Within transition-state theory on rev-vdW-DF2//r²SCAN+rVV10, tricarbonyl(trimethylenemethane)ruthenium adsorbed on a full inhibitor layer of aniline (bound by aniline + OH* → C6H6N* + H2O; 2.7 per nm²) on Mo native oxide, modeled as a-MoO3 with 4.1 OH/nm² (lateral cell area 1.46 nm², under 10 Pa of gas) (remark: not checked against measurements; one patch of a glass that a learned potential made; with estimated vibrations) is found to have a log10 of the equilibrium fractional coverage by the intact molecule, ignoring reactions (250 °C) of -7.8.